Simulation summary

r2SCAN+rVV10 run on α-cristobalite SiO2(101) surface with 4.9 single silanol groups/nm², reaction O-H* + Ti(OtBu)4 → O-Ti(OtBu)3* + tBuOH (first ligand exchange), in-plane supercell area of 1.63 nm² finished: highest occupied level of the slab (after the step, with any gaseous product gone, relative to vacuum) = -6.69 eV, lowest unoccupied level of the slab (after the step, with any gaseous product gone, relative to vacuum) = -2.01 eV, change in the cell's outward dipole (after the step, with any gaseous product gone, from the surface before the step) = 0.64 e Å